Calculated properties

- Ni₃Al₂ [P4/mmm, No. 123], Co at the Ni position (Co_{Ni}) (next to 4 Al and 10 Ni), 1-in-24 replacement: PBEsol substitution energy 0.38 eV